How well do first-principles methods describe K2NiF4-type Ca2GeO4 (I4/mmm)?

Density: calculated: r2SCAN0 4.5 g/cm³; r2SCAN+rVV10 4.46 g/cm³; HSE06 4.407 g/cm³; r²SCAN 4.42 g/cm³; PBEsol 4.422 g/cm³ | expt.: 4.42 g/cm³ (K2NiF4 type, 298 K, X-ray density, X-ray powder diffraction)
Lattice constant c: calculated: PBEsol 11.64 Å; HSE06 11.72 Å | expt.: 11.88 Å (K2NiF4 type, 298 K, X-ray powder diffraction)
Lattice constant a: calculated: HSE06 3.734 Å; PBEsol 3.738 Å | expt.: 3.7 Å (K2NiF4 type, 298 K, X-ray powder diffraction)